{"formula": "CuAgHgSnSe2Te2", "sg": "C2", "case": "-0.8% biaxial strain in the (010) plane", "xc": "r2SCAN meta-GGA", "lowest optical phonon at the zone centre (negative if imaginary) [cm⁻¹]": 20.97}